| formula | space group | method | remark | result |
|---|---|---|---|---|
| PaCeSr2P4 | P2/m | HSE06 | - | sizes of the largest moments within atomic spheres (Ce) 0.98 μB |
| Mg9ZnIn2 | P4/mmm | r2SCAN | - | resistivity times mean free path along worst axis 11.5 ×10⁻¹⁶ Ω m² |
| MnCaGe2 | P2_1/m | r2SCAN | - | states at the Fermi level 0.40 per eV per atom |
| FeMnV6 | P4/mmm | r2SCAN | metallic, and in good metals electrons carry most of the heat | bulk over shear modulus 1.86; longitudinal sound speed 5.74 km/s; transverse sound speed 3.21 km/s; mean sound speed 3.57 km/s; Debye temperature 456 K; minimum lattice thermal conductivity 1.2 W/(m K) |
| Ru3Ba2O9 | I23 | r2SCAN | - | largest spin moment within a sphere 1.29 μB |
| InK3P2 | Ibam | r²SCAN+rVV10 | - | mean Bader basin volume (K) 24.6 Å³; mean Bader basin volume (In) 20.9 Å³; mean Bader basin volume (P) 45.0 Å³ |
| SrSb2F12 | P-1 | r²SCAN+rVV10 | - | elastic constant (C45) 2.7 GPa; elastic constant (C46) -0.9 GPa; elastic constant (C56) -5.9 GPa |
| AuRbSe3 | C2/c | r²SCAN+rVV10 | - | nearest neighbours (Au–Se) 2.42 Å; nearest neighbours (Se–Se) 2.42 Å; nearest neighbours (Rb–Se) 3.38 Å |